Calculated properties

Co located at the Σ5 (001) twist grain boundary of fcc Ir, area per solute atom of 0.74 nm²; r²SCAN (remark: this method missed its lab check); solute binding energy at the most stable site relative to a substitutional site in bulk Ir, negative if bound: -0.15 eV